| formula | symmetry | system | theory | remark | mean electron mass [electron masses] |
|---|---|---|---|---|---|
| GeAs2 | Pbam | sheet, 1 layer | LDA | - | 0.20 |
| tetragonal VTaP2O10 | P4mm, No. 99 | - | PBEsol | - | 1.60 |
| monoclinic HfSe2 (hafnium diselenide) | C2/m, No. 12 | - | AK13 | doubtful | 0.55 |
| tetragonal AuKC2 | P42/mmc, No. 131 | - | PBEsol | - | 0.26 |